{"formula": "InBP2", "sg": "R3m", "case": "(11-20) face, d_slab = 7.3 Å", "xc": "optB88-vdW", "electron affinity (EA) [eV]": 4.53}
{"formula": "Mg3P2 (magnesium phosphide)", "sg": "P-3m1", "case": "(11-20) face, d_slab = 10.3 Å", "xc": "r2SCAN meta-GGA", "electron affinity (EA) [eV]": 3.22}
{"formula": "Li2PdO2 (lithium palladium oxide)", "sg": "Immm", "case": "(010) face, d_slab = 7.6 Å", "xc": "GGA-PBE", "electron affinity (EA) [eV]": 3.28}
{"formula": "2H-Si", "case": "(0001) face, H-terminated 19.1 Å slab", "xc": "GGA-PBE", "electron affinity (EA) [eV]": 3.88}
{"formula": "W3SeS5", "case": "sheet", "xc": "HSE06 hybrid DFT", "remark": "doubtful", "electron affinity (EA) [eV]": 3.39}
{"formula": "Cd2Hg2SeTe3", "sg": "R3m", "case": "(11-20) face, d_slab = 6.9 Å", "xc": "GGA-PBE", "electron affinity (EA) [eV]": 4.26}
{"formula": "Ge2SSe", "sg": "P21/m", "case": "freestanding sheet, 1-layer", "xc": "HSE06@PBE", "electron affinity (EA) [eV]": 3.08}
{"formula": "InTe (indium telluride)", "sg": "I4/mcm", "case": "(101) face, d_slab = 5.4 Å", "xc": "r2SCAN meta-GGA", "electron affinity (EA) [eV]": 4.02}
{"formula": "AlInGa4P4As2", "sg": "Cm", "case": "(010) face, d_slab = 17.8 Å", "xc": "r2SCAN meta-GGA", "electron affinity (EA) [eV]": 4.35}
{"formula": "Na2AgIn3S6", "sg": "C2/m", "case": "(010) surface, 17.0 Å film", "xc": "r2SCAN meta-GGA", "electron affinity (EA) [eV]": 3.54}
{"formula": "wurtzite SiC", "case": "(10-10) face, H-terminated 8.0 Å slab", "xc": "HSE06@PBE", "electron affinity (EA) [eV]": 1.63}
{"formula": "hexagonal-diamond Ge", "sg": "P63/mmc", "case": "(10-10) surface, 10.4 Å film, hydrogen-capped", "xc": "DFT-LDA", "electron affinity (EA) [eV]": 3.80}